{"compound": "SrAg6F8", "space_group": "R-3", "method": "r2SCAN with spin–orbit coupling", "remark": "The undoped crystal's own electrons and holes change the coefficient by 10 μV/K or more up to 10¹⁸ per cm³ at 600 K and up to 10¹⁹ at 900 K, and the second set's often at heavier doping and lower temperature too. Those values, of which some even have their sign reversed, hang on the gap, and on giving electrons and holes the same relaxation time. r2SCAN usually makes a gap too narrow. HSE06 gives these bands a gap of 2.39 eV; The holes are so heavy that they may hop rather than move in bands, which the calculation assumes", "undoped Seebeck coefficient (900 K) [μV/K]": -619}
{"compound": "WP2", "space_group": "Cmc21", "method": "r2SCAN with spin–orbit coupling", "remark": "The undoped crystal's own electrons and holes change the coefficient by 10 μV/K or more up to 10²¹ per cm³ at 300 K, up to 10²¹ at 600 K and up to 10²¹ at 900 K, and the second set's often at heavier doping and lower temperature too. Those values hang on the overlap, and on giving electrons and holes the same relaxation time. r2SCAN can close a real gap. HSE06 gives these bands no gap", "undoped Seebeck coefficient (300 K) [μV/K]": 2, "undoped Seebeck coefficient (600 K) [μV/K]": 1, "undoped Seebeck coefficient (900 K) [μV/K]": 0}
{"compound": "Ba5As2OS", "space_group": "Cmc21", "method": "r2SCAN with spin–orbit coupling", "remark": "The undoped crystal's own electrons and holes change the coefficient by 10 μV/K or more up to 10¹⁸ per cm³ at 900 K, and the second set's often at heavier doping and lower temperature too. Those values hang on the gap, and on giving electrons and holes the same relaxation time. r2SCAN usually makes a gap too narrow. HSE06 gives these bands a gap of 1.12 eV", "undoped Seebeck coefficient (600 K) [μV/K]": -78, "undoped Seebeck coefficient (900 K) [μV/K]": -118}
{"compound": "D022 NbAl3", "space_group": "I4/mmm", "method": "HSE06 with spin–orbit coupling", "undoped Seebeck coefficient (300 K) [μV/K]": -6, "undoped Seebeck coefficient (600 K) [μV/K]": 8, "undoped Seebeck coefficient (900 K) [μV/K]": 15}